Calculated properties

formula & symmetry & case & method & bulk modulus [GPa] \\
\hline
cubic TiSiO4 & F-43m & at the lattice parameters of SnSiO4 & rigid-ion Morse (force field) & 63 \\